Calculated properties

crystal & symmetry & system & theory & remark & result \\
\hline
L10 PtZn & - & neutral Zn vacancy defect, Zn-rich & r2SCAN & - & formation energy 1.8 eV \\
La$_2$Au$_5$Ge$_3$ & Ibam & (130) surface & r2SCAN & - & work function φ 4.1 eV \\
TaSiAs & P4/nmm & (001) surface & RPBE & on (001), O next to Ta, H to As & dissociative adsorption barrier of gas-phase H$_2$O (RPBE) 1.13 eV; E$_{TS}$ for H$_2$O dissociation in RPBE 1.13 eV; RPBE dissociative adsorption energy of H$_2$O (adjacent fragments) 0.84 eV \\
CoNiSi4 & P4/mmm & (201) surface, no spin & r2SCAN & - & surface energy γ 1.7 J/m^2 \\
ReCd$_8$Zn$_7$Si$_{16}$P$_{32}$ & C2 & - & r2SCAN & - & atomic volume 20 Å^3/atom \\
MgAg2In & Fm-3m & (110) surface & BEEF-vdW, on RPBE's structures & - & COOH adsorption energy (BEEF-vdW) -0.51 eV; E$_{ads}$(COOH) − E$_{ads}$(HCOO) (BEEF-vdW) 1.71 eV; HCOO adsorption energy (BEEF-vdW) -2.22 eV \\
As$_2$TeSe$_2$ & C2/m & - & r²SCAN+rVV10 & - & formation energy E$_f$ of the most favorable swap defect between two different elements 0.69 eV \\
cubic Laves phase HfW$_2$ & - & (100) surface & r2SCAN & - & surface energy γ 3.5 J/m^2 \\
W$_3$B$_2$ & P4/mbm & - & RPBE & +0.95 eV on another face & RPBE adsorption energy difference ΔE_H − ΔE_OH 0.43 eV \\
Bi$_2$O$_2$Te & I4/mmm & - & r2SCAN & - & atomic volume 20 Å^3/atom \\
Mg$_3$In$_2$S$_6$ & R3 & - & r²SCAN+rVV10 & - & incompressibility 39 GPa \\
2H-WSe$_2$ & P6$_3$/mmc & interstitial S atom & the study of a defect in HSE06 (with r²SCAN+rVV10's lattice and size correction) & - & HSE06 donor charge transition level below the conduction band minimum 1.51 eV; min(E$_T$ − E$_V$, E$_C$ − E$_T$) for the deepest defect level in HSE06 0.02 eV \\